DFT results

1. C15H12CdN4O4 (space group P-1, no. 2): r²SCAN+rVV10 electrons per atom (filled shells, Cd 4d) 10, band centre from the valence band top (filled shells, Cd 4d) -6.07 eV, electrons per atom (filled shells, C 2p) 2.7, band centre from the valence band top (filled shells, C 2p) -4.86 eV, electrons per atom (filled shells, O 2p) 4.8, band centre from the valence band top (filled shells, O 2p) -2.73 eV
2. PdAcSi3 (space group I4mm, no. 107): r²SCAN electrons per atom (filled shells, Si 3p) 2.7, band centre from the Fermi level (filled shells, Si 3p) -3.85 eV
3. InLa2Ge2 (space group P4/mbm, no. 127): r²SCAN electrons per atom (filled shells, In 5p) 1.8, band centre from the Fermi level (filled shells, In 5p) -2.34 eV, electrons per atom (filled shells, Ge 4s) 1.3, band centre from the Fermi level (filled shells, Ge 4s) -8.31 eV, electrons per atom (filled shells, Ge 4p) 2.8, band centre from the Fermi level (filled shells, Ge 4p) -2.33 eV
4. Zr5AuBi3 (space group P63/mcm): r²SCAN electrons per atom (filled shells, Bi 6p) 3.6, band centre from the Fermi level (filled shells, Bi 6p) -3.57 eV
5. IrPb2AgO6 (space group R3, no. 146): r²SCAN electrons per atom (filled shells, Ag 4d) 9.8, band centre from the Fermi level (filled shells, Ag 4d) -2.59 eV, electrons per atom (filled shells, Pb 6s) 1.6, band centre from the Fermi level (filled shells, Pb 6s) -6.61 eV, electrons per atom (filled shells, Pb 6p) 0.9, band centre from the Fermi level (filled shells, Pb 6p) -4.34 eV
6. InAu4Pd5 (space group P4/mmm, no. 123): r²SCAN electrons per atom (filled shells, In 5p) 2.1, band centre from the Fermi level (filled shells, In 5p) -3.97 eV
7. SmBi2O4Cl (space group P4/mmm): r²SCAN electrons per atom (filled shells, Sm 5d) 1.1, band centre from the valence band top (filled shells, Sm 5d) -2.73 eV, electrons per atom (filled shells, Bi 6s) 1.7, band centre from the valence band top (filled shells, Bi 6s) -8.18 eV, electrons per atom (filled shells, Bi 6p) 1.4, band centre from the valence band top (filled shells, Bi 6p) -3.26 eV
8. Rb2VO8P2 (space group P2_12_12_1, no. 19): r²SCAN+U electrons per atom (filled shells, O 2p) 5.0, band centre from the valence band top (filled shells, O 2p) -3.92 eV
9. SrPdSi3 (space group I4mm): r²SCAN electrons per atom (filled shells, Pd 4d) 9.3, band centre from the Fermi level (filled shells, Pd 4d) -4.24 eV, electrons per atom (filled shells, Si 3p) 2.9, band centre from the Fermi level (filled shells, Si 3p) -3.64 eV
10. Pt12Ni6Mn (space group R-3, no. 148): r²SCAN electrons per atom (filled shells, Mn 3d) 5.5, band centre from the Fermi level (filled shells, Mn 3d) -2.88 eV, electrons per atom (filled shells, Ni 3d) 8.7, band centre from the Fermi level (filled shells, Ni 3d) -2.14 eV, electrons per atom (filled shells, Pt 5d) 9.0, band centre from the Fermi level (filled shells, Pt 5d) -3.61 eV
11. Ga4Pd2RhLa (space group R-3m, no. 166): r²SCAN electrons per atom (filled shells, La 5d) 2.1, band centre from the Fermi level (filled shells, La 5d) -2.07 eV, electrons per atom (filled shells, La 4f) 0.2, band centre from the Fermi level (filled shells, La 4f) -1.19 eV, electrons per atom (filled shells, Rh 4d) 8.4, band centre from the Fermi level (filled shells, Rh 4d) -2.87 eV
12. FeMoB2 (space group Amm2, no. 38): r²SCAN electrons per atom (filled shells, Mo 4d) 5.2, band centre from the Fermi level (filled shells, Mo 4d) -3.78 eV, electrons per atom (filled shells, Fe 3d) 6.6, band centre from the Fermi level (filled shells, Fe 3d) -3.19 eV, electrons per atom (filled shells, B 2p) 2.6, band centre from the Fermi level (filled shells, B 2p) -5.42 eV
13. double perovskite NbInSr2O6 (space group P2_1/c, no. 14): r²SCAN electrons per atom (filled shells, In 5s) 0.5, band centre from the valence band top (filled shells, In 5s) -5.03 eV, electrons per atom (filled shells, In 5p) 0.7, band centre from the valence band top (filled shells, In 5p) -3.07 eV, electrons per atom (filled shells, Nb 4d) 2.6, band centre from the valence band top (filled shells, Nb 4d) -3.18 eV
14. Hf2RuPt (space group Cmcm): r²SCAN electrons per atom (filled shells, Hf 5d) 2.9, band centre from the Fermi level (filled shells, Hf 5d) -3.04 eV, electrons per atom (filled shells, Ru 4d) 7.4, band centre from the Fermi level (filled shells, Ru 4d) -2.56 eV, electrons per atom (filled shells, Pt 5d) 8.8, band centre from the Fermi level (filled shells, Pt 5d) -4.47 eV
15. Al4As2O9 (space group Pbam, no. 55): r²SCAN electrons per atom (filled shells, Al 3p) 0.7, band centre from the valence band top (filled shells, Al 3p) -4.19 eV, electrons per atom (filled shells, As 4s) 1.4, band centre from the valence band top (filled shells, As 4s) -6.99 eV, electrons per atom (filled shells, As 4p) 1.7, band centre from the valence band top (filled shells, As 4p) -4.02 eV
16. Ga8Ni4Y (space group I4/mmm, no. 139): r²SCAN electrons per atom (filled shells, Y 4d) 2.4, band centre from the Fermi level (filled shells, Y 4d) -3.03 eV, electrons per atom (filled shells, Ni 3d) 8.9, band centre from the Fermi level (filled shells, Ni 3d) -2.22 eV, electrons per atom (filled shells, Ga 4s) 1.0, band centre from the Fermi level (filled shells, Ga 4s) -7.26 eV
17. BiPd3Se (space group Imma, no. 74): r²SCAN electrons per atom (filled shells, Pd 4d) 9.3, band centre from the Fermi level (filled shells, Pd 4d) -2.85 eV, electrons per atom (filled shells, Bi 6s) 1.8, band centre from the Fermi level (filled shells, Bi 6s) -11.13 eV, electrons per atom (filled shells, Bi 6p) 2.9, band centre from the Fermi level (filled shells, Bi 6p) -3.34 eV
18. ZnH2P2O7 (space group C2/c, no. 15): r²SCAN electrons per atom (filled shells, O 2p) 5.1, band centre from the valence band top (filled shells, O 2p) -2.83 eV
19. AgY4Te3 (space group Cmmm, no. 65): r²SCAN+rVV10 electrons per atom (filled shells, Te 5p) 4.5, band centre from the Fermi level (filled shells, Te 5p) -4.22 eV
20. Na3Pu3SnSe8 (space group R-3m): r²SCAN+rVV10 electrons per atom (filled shells, Pu 6d) 2.0, electrons per atom (filled shells, Pu 5f) 5.2, band centre from the Fermi level (filled shells, Pu 5f) -0.97 eV, electrons per atom (filled shells, Sn 5s) 1.3, band centre from the Fermi level (filled shells, Sn 5s) -7.52 eV, electrons per atom (filled shells, Sn 5p) 1.9
21. Al8Rh2Ru (space group Immm, no. 71): r²SCAN electrons per atom (filled shells, Ru 4d) 7.7, band centre from the Fermi level (filled shells, Ru 4d) -3.06 eV, electrons per atom (filled shells, Rh 4d) 8.5, band centre from the Fermi level (filled shells, Rh 4d) -3.69 eV, electrons per atom (filled shells, Al 3p) 2.1, band centre from the Fermi level (filled shells, Al 3p) -4.64 eV
22. Al9HfY2 (space group P4/mmm, no. 123): r²SCAN electrons per atom (filled shells, Y 4d) 2.7, band centre from the Fermi level (filled shells, Y 4d) -2.56 eV, electrons per atom (filled shells, Hf 5d) 3.5, band centre from the Fermi level (filled shells, Hf 5d) -2.76 eV, electrons per atom (filled shells, Al 3p) 2.0, band centre from the Fermi level (filled shells, Al 3p) -3.56 eV
23. SrInGa (space group C2/m): r²SCAN electrons per atom (filled shells, In 5s) 1.2, band centre from the Fermi level (filled shells, In 5s) -5.99 eV, electrons per atom (filled shells, In 5p) 2.4, band centre from the Fermi level (filled shells, In 5p) -2.73 eV, electrons per atom (filled shells, Ga 4s) 1.2, band centre from the Fermi level (filled shells, Ga 4s) -6.61 eV
24. AgSr2Br5 (space group C2/c, no. 15): r²SCAN+rVV10 electrons per atom (filled shells, Ag 4d) 9.9, band centre from the valence band top (filled shells, Ag 4d) -2.52 eV, electrons per atom (filled shells, Br 4p) 5.7, band centre from the valence band top (filled shells, Br 4p) -2.65 eV
25. ScGe (space group Cmcm, no. 63): r²SCAN electrons per atom (filled shells, Sc 3d) 1.9, band centre from the Fermi level (filled shells, Sc 3d) -1.83 eV, electrons per atom (filled shells, Ge 4s) 1.4, band centre from the Fermi level (filled shells, Ge 4s) -8.98 eV, electrons per atom (filled shells, Ge 4p) 3.1, band centre from the Fermi level (filled shells, Ge 4p) -3.11 eV
26. HfMgN2 (space group R-3m, no. 166): r²SCAN electrons per atom (filled shells, Hf 5d) 2.1, band centre from the valence band top (filled shells, Hf 5d) -3.37 eV, electrons per atom (filled shells, N 2p) 4.5, band centre from the valence band top (filled shells, N 2p) -2.55 eV
27. MnCo3La4O12 (space group P-1, no. 2): r²SCAN+U electrons per atom (filled shells, Mn 3d) 4.8, band centre from the valence band top (filled shells, Mn 3d) -4.42 eV, electrons per atom (filled shells, O 2p) 4.9, band centre from the valence band top (filled shells, O 2p) -3.12 eV
28. Sn2ZnPt2NiLa3 (space group Amm2, no. 38): r²SCAN electrons per atom (filled shells, Pt 5d) 8.9, band centre from the Fermi level (filled shells, Pt 5d) -3.36 eV, electrons per atom (filled shells, Zn 3d) 10, band centre from the Fermi level (filled shells, Zn 3d) -6.97 eV, electrons per atom (filled shells, Sn 5s) 1.4, band centre from the Fermi level (filled shells, Sn 5s) -7.45 eV
29. Ti2CrNa3S6 (space group C2/m, no. 12): r²SCAN electrons per atom (filled shells, Cr 3d) 4.7, band centre from the Fermi level (filled shells, Cr 3d) -3.28 eV, electrons per atom (filled shells, Ti 3d) 2.6, band centre from the Fermi level (filled shells, Ti 3d) -3.01 eV, electrons per atom (filled shells, S 3p) 4.9, band centre from the Fermi level (filled shells, S 3p) -3.96 eV
30. Cs2Cu2NbTe4 (space group C222): r²SCAN+rVV10 electrons per atom (filled shells, Te 5s) 1.8, band centre from the Fermi level (filled shells, Te 5s) -12.19 eV, electrons per atom (filled shells, Te 5p) 4.7, band centre from the Fermi level (filled shells, Te 5p) -3.64 eV
31. Cu2BaGeSeS3 (space group P1, no. 1): r²SCAN electrons per atom (filled shells, Ge 4p) 2.2, electrons per atom (filled shells, Se 4p) 4.8, band centre from the valence band top (filled shells, Se 4p) -3.39 eV, electrons per atom (filled shells, S 3p) 4.9, band centre from the valence band top (filled shells, S 3p) -3.75 eV
32. InAu4Ag4 (space group I4/mmm, no. 139): r²SCAN electrons per atom (filled shells, Ag 4d) 9.8, band centre from the Fermi level (filled shells, Ag 4d) -4.89 eV, electrons per atom (filled shells, Au 5d) 9.8, band centre from the Fermi level (filled shells, Au 5d) -4.43 eV, electrons per atom (filled shells, In 5s) 1.4, band centre from the Fermi level (filled shells, In 5s) -6.21 eV